LAK on r2SCAN geometries predicts that a Zn atom (bonded to 4 O; 3.77 Å from the defect) at interstitial H (charge -1; as H on metal; nearest metals Ga at 1.6 Å, Zn at 2.0 Å, Ga at 2.6 Å, Zn at 3.1 Å and In at 3.2 Å) in a-InGaZnO<sub>4</sub> (low density, 5.53 g/cc) (remark: such values missed their lab check; a learned potential made the glass; usually not the lowest form at this charge) has a ⁶⁷Zn quadrupolar coupling constant C_Q of 14.2 MHz.